Simulation summary

At the binary-encounter-Bethe (BEB) theory on Hartree-Fock orbitals with an ωB97M-V threshold level, gaseous AlCp (name: (cyclopentadienyl)aluminium) (remark: not checked against measurements) shows a total electron-impact ionization cross section at 10 eV of 0.970 Å², a total electron-impact ionization cross section at 12 eV of 2.38 Å², a total electron-impact ionization cross section at 15 eV of 4.11 Å², a total electron-impact ionization cross section at 20 eV of 7.01 Å², a total electron-impact ionization cross section at 30 eV of 11.0 Å² and a total electron-impact ionization cross section at 50 eV of 13.8 Å².

According to transition-state theory on optB88-vdW//r²SCAN+rVV10, the reaction OH* + EtOH → OEt* + H2O (EtOH = ethanol) on amorphous Ta2O5 with 4.7×10¹⁴ OH/cm² (at a gas pressure of 10 Pa, in a 1.27 nm² simulation cell) (remark: not checked against measurements; one patch of a glass that a learned potential made; the slab has a lower form) has a Arrhenius activation energy of desorption of the gaseous product (250 °C) of 0.49 eV and a log10 of the rate constant of desorption of the gaseous product in s⁻¹ (250 °C) of 11.0.

At the HSE06 on r²SCAN geometries level, an In atom (bonded to 5 O; 3.36 Å from the defect) at an O vacancy holding one H (charge -1; as H on metal; the missing O was bonded to 2 In and 2 Ga; nearest metals Ga at 1.9 Å, Ga at 2.4 Å, In at 2.5 Å, In at 2.6 Å and In at 2.7 Å) in amorphous In-Ga oxide (In:Ga = 1:2) (remark: such values missed their lab check, which had only other elements; a learned potential made the glass; metals trap two of the electrons, and in HSE06 such forms are almost never as stable as charge +1) shows a quadrupole coupling C_Q of ¹¹⁵In of 308 MHz.

At the rev-vdW-DF2 level, the transition state for diffusion of N into the Al-terminated RuAl(100) surface (the most weakly bound atom of an adsorbed layer of 5.6 N atoms/nm² (4 per cell), with the others left on the surface, between its most stable site on the surface and that up to 2.15 Å deep) (remark: the saddle leads to a state with another adatom moved) shows a distance from N to the nearest Al of 1.84 Å.

At the r²SCAN level, an O atom (bonded to 1 Ga and 3 Zn; 3.57 Å from the defect) at an O vacancy holding one H (charge +1; as H on metal; the missing O was bonded to 1 In, 1 Ga and 1 Zn; nearest metals Zn at 1.9 Å, In at 2.1 Å, Ga at 2.7 Å, Zn at 3.4 Å and Zn at 3.4 Å) in InGaZnO4 (amorphous, low density, 5.53 g/cm³) (remark: such values missed their lab check; a learned potential made the glass; includes a lasting rearrangement of the glass) shows a quadrupole coupling C_Q of ¹⁷O of 1.88 MHz and a field-gradient asymmetry η of 0.43.

At the ωB97M-V//r²SCAN+rVV10 level, bis(cyclopentadienyl)dimethylhafnium adsorbed on β-Si3N4(0001) with 6.0 OH/nm² and 6.0 NH/nm² (in-plane cell area 1.50 nm²) (remark: not checked against measurements; the slab has a lower form) shows a molecular adsorption energy (negative if bound) of -0.78 eV.

At the r²SCAN + T-matrix and Boltzmann transport level, O on C's site in C [Fd-3m] (charge +1, 1 unpaired electron, no free-carrier scattering) (remark: this method missed its lab check on dopants that give free carriers; leaves out scattering by the defect's spin or reorientation) shows a lattice thermal conductivity at 300 K (1e17 defects/cm³) of 2330 W/(m K), a lattice thermal conductivity at 300 K (1e18 defects/cm³) of 2240 W/(m K), a lattice thermal conductivity at 300 K (1e19 defects/cm³) of 1740 W/(m K), a lattice thermal conductivity at 300 K (1e20 defects/cm³) of 860 W/(m K) and a lattice thermal conductivity at 300 K (1e21 defects/cm³) of 356 W/(m K).

At the RPBE//r²SCAN+rVV10 level, the reaction Hf(HCOO)3* + Cl* → Hf vacancy + HfCl(HCOO)3(g) at a top Hf atom (originally bonded to 4 O and 3 Cl) on chlorine-terminated m-HfO2(-111) with a Cl surface density of 9.2 nm⁻² (1.31 nm² slab cell) (remark: not checked against measurements; includes the strain of a crowded layer; may include a rearrangement of the surface) shows a desorption energy of the etch product of 0.25 eV.